Calculated properties

[scalar-relativistic r²SCAN] isolated system of one neutral oxygen atom and one neutral xenon atom, spin treatment: unrestricted, state: lowest found: ⟨S^2⟩ at 1.1 Å separation = 0.00, ⟨S^2⟩ at 1.2 Å separation = 0.00, ⟨S^2⟩ at 1.3 Å separation = 0.00, ⟨S^2⟩ at 1.4 Å separation = 0.00, ⟨S^2⟩ at 1.5 Å separation = 0.00, ⟨S^2⟩ at 1.6 Å separation = 0.00
[scalar-relativistic r²SCAN] an isolated pair of neutral Na and Pt atoms, lowest electronic state found, spin-unrestricted: ⟨S^2⟩ at 1.2 Å separation = 0.75, ⟨S^2⟩ at 1.3 Å separation = 0.75, ⟨S^2⟩ at 1.4 Å separation = 0.75, ⟨S^2⟩ at 1.5 Å separation = 0.75, ⟨S^2⟩ at 1.6 Å separation = 0.75, ⟨S^2⟩ at 1.8 Å separation = 0.75
[scalar-relativistic r²SCAN] isolated system of one neutral zinc atom and one neutral selenium atom, spin treatment: unrestricted, state: lowest found: ⟨S^2⟩ at 1.2 Å separation = 0.00, ⟨S^2⟩ at 1.3 Å separation = 0.00, ⟨S^2⟩ at 1.4 Å separation = 0.00, ⟨S^2⟩ at 1.5 Å separation = 0.00, ⟨S^2⟩ at 1.6 Å separation = 0.00, ⟨S^2⟩ at 1.8 Å separation = 0.00
[scalar-relativistic r²SCAN] isolated system of one neutral bromine atom and one neutral tellurium atom, spin treatment: unrestricted, state: lowest found: ⟨S^2⟩ at 0.3 Å separation = 3.77, ⟨S^2⟩ at 0.35 Å separation = 3.76, ⟨S^2⟩ at 0.4 Å separation = 3.75, ⟨S^2⟩ at 0.45 Å separation = 3.75, ⟨S^2⟩ at 0.5 Å separation = 8.76, ⟨S^2⟩ at 0.6 Å separation = 8.76
[scalar-relativistic r²SCAN] isolated system of one neutral beryllium atom and one neutral oxygen atom, spin treatment: unrestricted, state: lowest found: ⟨S^2⟩ at 0.6 Å separation = 0.71, ⟨S^2⟩ at 0.7 Å separation = 0.56, ⟨S^2⟩ at 0.8 Å separation = 0.11, ⟨S^2⟩ at 0.9 Å separation = 0.00, ⟨S^2⟩ at 1 Å separation = 0.00, ⟨S^2⟩ at 1.1 Å separation = 0.00
[scalar-relativistic r²SCAN] an isolated pair of neutral Ge atoms, lowest electronic state found, spin-unrestricted: ⟨S^2⟩ at 0.25 Å separation = 2.00, ⟨S^2⟩ at 0.3 Å separation = 0.00, ⟨S^2⟩ at 0.35 Å separation = 0.00, ⟨S^2⟩ at 0.4 Å separation = 0.00, ⟨S^2⟩ at 0.45 Å separation = 6.00, ⟨S^2⟩ at 0.5 Å separation = 2.01
[scalar-relativistic r²SCAN] isolated system of one neutral boron atom and one neutral rhodium atom, spin treatment: unrestricted, state: lowest found: ⟨S^2⟩ at 0.4 Å separation = 0.00, ⟨S^2⟩ at 0.45 Å separation = 0.00, ⟨S^2⟩ at 0.5 Å separation = 0.00, ⟨S^2⟩ at 0.6 Å separation = 0.00, ⟨S^2⟩ at 0.7 Å separation = 0.52, ⟨S^2⟩ at 0.8 Å separation = 0.59
[scalar-relativistic r²SCAN] an isolated pair of neutral Co and Cu atoms, lowest electronic state found, spin-unrestricted: ⟨S^2⟩ at 1.2 Å separation = 0.00, ⟨S^2⟩ at 1.3 Å separation = 2.05, ⟨S^2⟩ at 1.4 Å separation = 2.11, ⟨S^2⟩ at 1.5 Å separation = 2.08, ⟨S^2⟩ at 1.6 Å separation = 2.06, ⟨S^2⟩ at 1.8 Å separation = 2.04
[scalar-relativistic r²SCAN] isolated system of one neutral molybdenum atom and one neutral iodine atom, spin treatment: unrestricted, state: lowest found: ⟨S^2⟩ at 0.8 Å separation = 0.76, ⟨S^2⟩ at 0.9 Å separation = 3.76, ⟨S^2⟩ at 1 Å separation = 3.76, ⟨S^2⟩ at 1.1 Å separation = 3.76, ⟨S^2⟩ at 1.2 Å separation = 3.76, ⟨S^2⟩ at 1.3 Å separation = 0.76
[scalar-relativistic r²SCAN] isolated system of one neutral lithium atom and one neutral lead atom, spin treatment: unrestricted, state: lowest found: ⟨S^2⟩ at 0.125 Å separation = 0.76, ⟨S^2⟩ at 0.15 Å separation = 0.76, ⟨S^2⟩ at 0.2 Å separation = 0.76, ⟨S^2⟩ at 0.25 Å separation = 0.76, ⟨S^2⟩ at 0.3 Å separation = 0.76, ⟨S^2⟩ at 0.35 Å separation = 0.76
[scalar-relativistic r²SCAN] isolated system of one neutral magnesium atom and one neutral zinc atom, spin treatment: unrestricted, state: lowest found: ⟨S^2⟩ at 1.8 Å separation = 0.00, ⟨S^2⟩ at 2 Å separation = 0.00, ⟨S^2⟩ at 2.2 Å separation = 0.00, ⟨S^2⟩ at 2.4 Å separation = 0.00, ⟨S^2⟩ at 2.6 Å separation = 0.00, ⟨S^2⟩ at 2.8 Å separation = 0.00
[scalar-relativistic r²SCAN] isolated system of one neutral titanium atom and one neutral cadmium atom, spin treatment: unrestricted, state: lowest found: ⟨S^2⟩ at 1.3 Å separation = 6.03, ⟨S^2⟩ at 1.4 Å separation = 6.03, ⟨S^2⟩ at 1.5 Å separation = 6.01, ⟨S^2⟩ at 1.6 Å separation = 6.01, ⟨S^2⟩ at 1.8 Å separation = 6.01, ⟨S^2⟩ at 2 Å separation = 6.01
[scalar-relativistic r²SCAN] isolated system of one neutral titanium atom and one neutral arsenic atom, spin treatment: unrestricted, state: lowest found: ⟨S^2⟩ at 2 Å separation = 0.81
[scalar-relativistic r²SCAN] isolated system of one neutral fluorine atom and one neutral cesium atom, spin treatment: unrestricted, state: lowest found: ⟨S^2⟩ at 1.1 Å separation = 0.00, ⟨S^2⟩ at 1.2 Å separation = 0.00, ⟨S^2⟩ at 1.3 Å separation = 0.00, ⟨S^2⟩ at 1.4 Å separation = 0.00, ⟨S^2⟩ at 1.5 Å separation = 0.00, ⟨S^2⟩ at 1.6 Å separation = 0.00
[scalar-relativistic r²SCAN] an isolated pair of neutral Xe and Pb atoms, lowest electronic state found, spin-unrestricted: ⟨S^2⟩ at 0.4 Å separation = 2.01, ⟨S^2⟩ at 0.45 Å separation = 2.01, ⟨S^2⟩ at 0.5 Å separation = 2.01, ⟨S^2⟩ at 0.6 Å separation = 1.01, ⟨S^2⟩ at 0.7 Å separation = 6.00, ⟨S^2⟩ at 0.8 Å separation = 6.05
[scalar-relativistic r²SCAN] isolated system of one neutral zinc atom and one neutral yttrium atom, spin treatment: unrestricted, state: lowest found: ⟨S^2⟩ at 0.6 Å separation = 8.75, ⟨S^2⟩ at 0.7 Å separation = 3.78, ⟨S^2⟩ at 0.8 Å separation = 3.78, ⟨S^2⟩ at 0.9 Å separation = 3.77, ⟨S^2⟩ at 1 Å separation = 3.77, ⟨S^2⟩ at 1.1 Å separation = 3.77
[scalar-relativistic r²SCAN] an isolated pair of neutral Ge and Cs atoms, lowest electronic state found, spin-unrestricted: ⟨S^2⟩ at 2.2 Å separation = 0.76, ⟨S^2⟩ at 2.4 Å separation = 0.76, ⟨S^2⟩ at 2.6 Å separation = 3.75, ⟨S^2⟩ at 2.8 Å separation = 3.75
[scalar-relativistic r²SCAN] isolated system of one neutral chlorine atom and one neutral selenium atom, spin treatment: unrestricted, state: lowest found: ⟨S^2⟩ at 0.2 Å separation = 3.76, ⟨S^2⟩ at 0.25 Å separation = 3.75, ⟨S^2⟩ at 0.3 Å separation = 3.75, ⟨S^2⟩ at 0.35 Å separation = 3.76, ⟨S^2⟩ at 0.4 Å separation = 3.76, ⟨S^2⟩ at 0.45 Å separation = 3.76
[scalar-relativistic r²SCAN] an isolated pair of neutral Cl and Nb atoms, lowest electronic state found, spin-unrestricted: ⟨S^2⟩ at 1.2 Å separation = 6.01, ⟨S^2⟩ at 1.3 Å separation = 1.01, ⟨S^2⟩ at 1.4 Å separation = 1.01, ⟨S^2⟩ at 1.5 Å separation = 1.01, ⟨S^2⟩ at 1.6 Å separation = 1.01, ⟨S^2⟩ at 1.8 Å separation = 6.01
[scalar-relativistic r²SCAN] an isolated pair of neutral Ti and Se atoms, lowest electronic state found, spin-unrestricted: ⟨S^2⟩ at 1.2 Å separation = 6.01, ⟨S^2⟩ at 1.3 Å separation = 6.01, ⟨S^2⟩ at 1.4 Å separation = 2.01, ⟨S^2⟩ at 1.5 Å separation = 2.01, ⟨S^2⟩ at 1.6 Å separation = 2.01, ⟨S^2⟩ at 1.8 Å separation = 2.02
[scalar-relativistic r²SCAN] isolated system of one neutral silicon atom and one neutral zirconium atom, spin treatment: unrestricted, state: lowest found: ⟨S^2⟩ at 0.2 Å separation = 0.00, ⟨S^2⟩ at 0.25 Å separation = 0.00, ⟨S^2⟩ at 0.3 Å separation = 0.00, ⟨S^2⟩ at 0.35 Å separation = 0.00, ⟨S^2⟩ at 0.4 Å separation = 0.00, ⟨S^2⟩ at 0.45 Å separation = 0.00
[scalar-relativistic r²SCAN] isolated system of one neutral titanium atom and one neutral ruthenium atom, spin treatment: unrestricted, state: lowest found: ⟨S^2⟩ at 0.6 Å separation = 2.01, ⟨S^2⟩ at 0.7 Å separation = 0.00, ⟨S^2⟩ at 0.8 Å separation = 0.00, ⟨S^2⟩ at 0.9 Å separation = 0.00, ⟨S^2⟩ at 1 Å separation = 0.00, ⟨S^2⟩ at 1.1 Å separation = 0.00
[scalar-relativistic r²SCAN] isolated system of one neutral sulfur atom and one neutral iron atom, spin treatment: unrestricted, state: lowest found: ⟨S^2⟩ at 0.5 Å separation = 0.00, ⟨S^2⟩ at 0.6 Å separation = 0.00, ⟨S^2⟩ at 0.7 Å separation = 2.01, ⟨S^2⟩ at 0.8 Å separation = 2.02, ⟨S^2⟩ at 0.9 Å separation = 2.02, ⟨S^2⟩ at 1 Å separation = 2.02
[scalar-relativistic r²SCAN] an isolated pair of neutral S and Zr atoms, lowest electronic state found, spin-unrestricted: ⟨S^2⟩ at 1.1 Å separation = 1.01, ⟨S^2⟩ at 1.2 Å separation = 1.01, ⟨S^2⟩ at 1.3 Å separation = 6.01, ⟨S^2⟩ at 1.4 Å separation = 2.01, ⟨S^2⟩ at 1.5 Å separation = 2.01, ⟨S^2⟩ at 1.6 Å separation = 2.01
[scalar-relativistic r²SCAN] isolated system of one neutral fluorine atom and one neutral platinum atom, spin treatment: unrestricted, state: lowest found: ⟨S^2⟩ at 0.6 Å separation = 0.76, ⟨S^2⟩ at 0.7 Å separation = 0.76, ⟨S^2⟩ at 0.8 Å separation = 0.75, ⟨S^2⟩ at 0.9 Å separation = 0.76, ⟨S^2⟩ at 1 Å separation = 0.76, ⟨S^2⟩ at 1.1 Å separation = 0.76
[scalar-relativistic r²SCAN] isolated system of one neutral sodium atom and one neutral iodine atom, spin treatment: unrestricted, state: lowest found: ⟨S^2⟩ at 0.2 Å separation = 0.00, ⟨S^2⟩ at 0.25 Å separation = 2.00, ⟨S^2⟩ at 0.3 Å separation = 2.01, ⟨S^2⟩ at 0.35 Å separation = 2.00, ⟨S^2⟩ at 0.4 Å separation = 2.00, ⟨S^2⟩ at 0.45 Å separation = 2.01
[scalar-relativistic r²SCAN] an isolated pair of neutral He and Ag atoms, lowest electronic state found, spin-unrestricted: ⟨S^2⟩ at 0.7 Å separation = 0.75, ⟨S^2⟩ at 0.8 Å separation = 0.75, ⟨S^2⟩ at 0.9 Å separation = 0.75, ⟨S^2⟩ at 1 Å separation = 0.75, ⟨S^2⟩ at 1.1 Å separation = 0.75, ⟨S^2⟩ at 1.2 Å separation = 0.75
[scalar-relativistic r²SCAN] isolated system of one neutral chromium atom and one neutral indium atom, spin treatment: unrestricted, state: lowest found: ⟨S^2⟩ at 0.6 Å separation = 3.76, ⟨S^2⟩ at 0.7 Å separation = 0.77, ⟨S^2⟩ at 0.8 Å separation = 0.77, ⟨S^2⟩ at 0.9 Å separation = 0.77, ⟨S^2⟩ at 1 Å separation = 3.76, ⟨S^2⟩ at 1.1 Å separation = 3.76
[scalar-relativistic r²SCAN] isolated system of one neutral barium atom and one neutral lead atom, spin treatment: unrestricted, state: lowest found: ⟨S^2⟩ at 0.4 Å separation = 0.00, ⟨S^2⟩ at 0.45 Å separation = 0.00, ⟨S^2⟩ at 0.5 Å separation = 0.00, ⟨S^2⟩ at 0.6 Å separation = 0.00, ⟨S^2⟩ at 0.7 Å separation = 1.00, ⟨S^2⟩ at 0.8 Å separation = 2.32
[scalar-relativistic r²SCAN] isolated system of one neutral helium atom and one neutral hafnium atom, spin treatment: unrestricted, state: lowest found: ⟨S^2⟩ at 0.35 Å separation = 6.01, ⟨S^2⟩ at 0.4 Å separation = 6.01, ⟨S^2⟩ at 0.45 Å separation = 2.02, ⟨S^2⟩ at 0.5 Å separation = 2.01, ⟨S^2⟩ at 0.6 Å separation = 2.01, ⟨S^2⟩ at 0.7 Å separation = 2.01
[scalar-relativistic r²SCAN] isolated system of one neutral technetium atom and one neutral barium atom, spin treatment: unrestricted, state: lowest found: ⟨S^2⟩ at 1.4 Å separation = 0.75, ⟨S^2⟩ at 1.5 Å separation = 0.75, ⟨S^2⟩ at 1.6 Å separation = 0.75, ⟨S^2⟩ at 1.8 Å separation = 0.76, ⟨S^2⟩ at 2 Å separation = 0.76, ⟨S^2⟩ at 2.2 Å separation = 3.90
[scalar-relativistic r²SCAN] an isolated pair of neutral H and Zr atoms, lowest electronic state found, spin-unrestricted: ⟨S^2⟩ at 0.25 Å separation = 8.75, ⟨S^2⟩ at 0.3 Å separation = 8.75, ⟨S^2⟩ at 0.35 Å separation = 8.75, ⟨S^2⟩ at 0.4 Å separation = 8.75, ⟨S^2⟩ at 0.45 Å separation = 3.77, ⟨S^2⟩ at 0.5 Å separation = 3.77